When CuMgCaS3 (P-62m) is calculated with PET-MAD-S 1.6 (machine-learned potential), the bulk modulus B is 64 GPa.
We ran PBE on Ga4P2AsSb (Pmm2) (+2% biaxial strain parallel to (100), zero out-of-plane strain) and found that its strain energy per atom is 7.860 meV/atom and its average in-plane stress (tensile positive) is 2.666 GPa.
When Ge3Si3N8 (Cc) (biaxial ε∥ = -0.75%, (001) plane) is calculated with PBE, the average volume per atom is 12 Å^3/atom.
We ran r2SCAN on HfZr2CrN4 (C2/m) and found that its net spin moment is 0.3 μ_B/atom.
When Sn2Cu3Ag3 (Pm) (under uniaxial strain of +1.6% in the [001] direction) is calculated with PBEsol, the N(E) within ~0.4 eV of EF is 0.261 states/eV per atom, the strain energy per atom is 0.974 meV/atom and the σ (uniaxial, tension positive) is 1.136 GPa.
We ran MACE-MPA-0 (machine-learned potential) on Sn3HfO6 (P4/mmm) and found that its average volume per atom is 14 Å^3/atom.
We ran r2SCAN on K2IrF6 (P-3m1) and found that its softest optical mode frequency at q = 0 (negative if unstable) is 52.57 cm^-1.
We ran PBEsol on InAl3N4 (P3m1) (-1% biaxial strain in the (0001) plane) and found that its me* is 0.29 m_e.
When tantalum pentoxide (Pmmn) is calculated with HSE06, the computed VBM–CBM gap is 3.6 eV. Experiment gives Ta2O5 (phase not stated) a band gap of 4.0 eV (n-type).
We ran r2SCAN on MoIrGe2 (P21) (-1.6% biaxial strain in the (001) plane) and found that its N(E) within ~0.2 eV of EF is 0.568 states/eV per atom.
When cadmium hafnate (C2/m) is calculated with HSEsol, the computed min. direct gap is 4.413 eV.
We ran LDA on InZr2C MAX phase (biaxial ε∥ = +1%, (0001) plane) and found that its strain energy per atom is 2.760 meV/atom and its average in-plane stress (tensile positive) is 2.992 GPa.
When a two-dimensional (2D) nanosheet of VOBrI (at the lattice parameters of NbOBrI) is calculated with PBEsol, the electron affinity χ is 4.7 eV.
We ran LAK on a sheet of Bi6SSe4Te4 (remark: doubtful) and found that its ionization potential (IP) is 6.0 eV.
We ran LAK on Hf4AuAgAl6 (C2/m) (+2% biaxial strain in the (001) plane) (remark: doubtful: the average over energy may be far from the value at the Fermi level itself, and can even change the other way) and found that its N(E) within ~0.4 eV of EF is 0.582 states/eV per atom.
We ran PET-OMAD-S (machine-learned potential) on ZnCdS2 (P3m1) and found that its average volume per atom is 22 Å^3/atom.
When Hg4CdSe5 (I-4m2) is calculated with r²SCANh, the computed VBM–CBM gap is 0.2 eV.
We ran r2SCAN on SeBr (Aea2) (at 6 GPa) and found that its me* is 0.44 m_e.
When a two-dimensional (2D) nanosheet of molybdenum diselenide (uniaxially strained by +1% along a shortest lattice vector, transverse dimensions unchanged) is calculated with GFN1-xTB (tight binding), the strain energy per atom is 0.780 meV/atom and the 2D uniaxial stress σ (positive in tension) is 0.751 N/m.
When NiPdPt2Co2 (C2/m) (biaxial ε∥ = +1%, (001) plane) is calculated with EAM (force field), the average volume per atom is 13 Å^3/atom.
We ran HSE06@PBE on PdRb2F6 (Fm-3m) (biaxial ε∥ = -1%, (001) plane) and found that its computed min. direct gap is 4.468 eV.
We ran PBE on Ti3NbO8 (P2/m) (biaxial ε∥ = +2%, (010) plane) (remark: doubtful) and found that its N(E) within ~0.4 eV of EF is 0.325 states/eV per atom.
We ran SevenNet-l3i5 (machine-learned potential) on GeSi3C3Sn (P3m1) (pressure: 9 GPa) and found that its average volume per atom is 14 Å^3/atom.
We ran r²SCAN+D3(BJ) on Nb2BiTaLi4O12 (R3) (under uniaxial strain of +3% in the [0001] direction) and found that its me* is 2.38 m_e.